compound  functional  remark  minimum energy thermochemically required for the reaction at 0 K [eV]
gas-phase dissociative electron attachment e⁻ + GeH3(NHtBu) → GeH2(NHtBu)⁻ + H  B2GP-PLYP-D3(BJ)//ωB97X-D3(BJ)  not checked against measurements  1.92